Computed values

Sr2CdH6 (space group P-3m1), on the lattice of Sr2MgH6
functional: r2SCAN
elastic-constant Debye temperature TD: 421.7 K

Y6Al3O2 (space group I4/mmm), on the lattice of Y6In3O2
functional: r2SCAN
mean NN distance: 2.578 angstrom
average Al-site bond length (first coordination sphere): 3.234 angstrom